Calculated properties

r2SCAN predicts that a Ga atom (bonded to 4 O; to 5 O without the defect; 2.48 Å from the defect) at an O vacancy (charge +2; the missing O was bonded to 4 Ga; nearest metals Ga at 2.2 Å, Ga at 2.2 Å, Ga at 2.5 Å, Ga at 2.7 Å and Ga at 3.5 Å) in amorphous indium gallium oxide with an atomic In:Ga ratio of 1:5 (remark: such values missed their lab check; a learned potential made the glass) has a ⁷¹Ga quadrupolar coupling constant C_Q of 31.4 MHz and a quadrupolar asymmetry of 0.46. r2SCAN with semicore states gives a Ga atom (bonded to 4 O at 1.79 to 1.91 Å) (the lower in coupling of 2 such) in In-Ga-Zn oxide (amorphous, 1:2:1 metal atomic ratio) (defect-free, quenched sample 4) (remark: such values missed their lab check; a learned potential made the glass; the sign means little, as η is near 1) a ⁷¹Ga quadrupolar coupling constant C_Q of -30.6 MHz. r2SCAN with semicore states predicts that a Ga atom (bonded to 4 O at 1.85 to 1.89 Å) in amorphous InGaZnO4 (defect-free, quenched sample 1) (remark: such values missed their lab check; a learned potential made the glass) has a ⁷¹Ga quadrupolar coupling constant C_Q of 14.3 MHz. r2SCAN with semicore states predicts that a Ga atom (bonded to 4 O at 1.80 to 1.92 Å) in In-Ga-Zn oxide (amorphous, 5:1:3 metal atomic ratio) (defect-free, quenched sample 1) (remark: such values missed their lab check; a learned potential made the glass) has a ⁷¹Ga quadrupolar coupling constant C_Q of -20.3 MHz.